| formula | space group | theory | result |
|---|---|---|---|
| tetragonal Ti₈NiAg₃ | P4/mmm, no. 123 | r2SCAN | plasma frequency ωp 2.77 eV; RMS Fermi velocity 3.08 ×10⁵ m/s; λ × ρ0 21.5 ×10⁻¹⁶ Ω m²; smallest intraband plasma frequency 2.60 eV; highest plasma frequency ωp in any direction 2.86 eV; ρλ product along the best axis 20.6 ×10⁻¹⁶ Ω m² |
| triclinic AgAl₇ | P1̄, no. 2 | r2SCAN | enthalpy of formation 0.03 eV/atom |
| orthorhombic RaYAuSe₃ | Cmcm, no. 63 | r2SCAN+rVV10 | minimum gold–selenium bond distance d_min 2.59 Å; minimum yttrium–selenium bond distance d_min 2.88 Å; minimum radium–selenium bond distance d_min 3.31 Å |
| triclinic Rb₅Ti₂F₁₂ | P1, no. 1 | r2SCAN+U | energy above the convex hull 35 meV atom⁻¹; crystal density 3.41 g/cm³ |